Computed values

When SnGe2SiO8 (Pmmm) is calculated with rigid-ion Morse (force field) (remark: without LO-TO splitting), the highest optical phonon frequency at Γ is 989 cm-1.